Calculated properties

- clean W(110), reaction F* + SiF3* → SiF4 (ligand's removal by a reducing agent's fragment; following SiF4 → SiF3* + F*; the grafted Si is bonded to three W of the surface), 1.13 nm² cell: rev-vdW-DF2//r2SCAN+rVV10 (remark: not checked against measurements; the saddle covers only part of the step) reaction barrier 0.63 eV, ΔE‡_rev (referenced to an intermediate) 0.51 eV
- α-cristobalite SiO2(101) with 4.9 single silanols per nm², etch step (*CH2)SiF(CH3)2 + HCl(g) → *CH3 + SiClF(CH3)2(g) (HCl breaking the last Si-C back bond), 1.63 nm² cell: HSE06-D3(BJ)//r2SCAN+rVV10 (remark: r2SCAN+rVV10 missed its lab check on barriers) forward barrier from the adsorbed state 1.82 eV, TS energy relative to isolated reactants 1.41 eV, reverse barrier height measured from the adsorbed product state 2.46 eV
- bare InN(0001̄)-2×2 surface with In adatoms, reaction SiH4(g) → SiH3* + H* (dissociative adsorption; SiH3 goes to the N rest atom and H to the In adatom) at an adatom and the nearest rest atom (bare In and bare N), 1.30 nm² cell: HSE06-D3(BJ)//r2SCAN+rVV10 (remark: r2SCAN+rVV10 missed its lab check on barriers) E_a (relative to the adsorbed state) 0.01 eV, E_TS relative to separated reactants -0.99 eV, E_a,rev 2.63 eV, overall energy barrier (largest rise from any state to a later one) 0.01 eV
- hydroxylated (001) surface of anatase TiO₂, bearing 4.7 terminal OH groups per square nanometre, reaction O-H* + TiBr4 → O-TiBr3* + HBr (first ligand exchange), 1.28 nm² cell: ωB97M-V//r2SCAN+rVV10 (remark: r2SCAN+rVV10 missed its lab check on barriers; a lower path may exist; other bonds change too) E_a (relative to the adsorbed state) 0.98 eV, overall energy barrier including desorption (largest rise from any state to a later one) 0.98 eV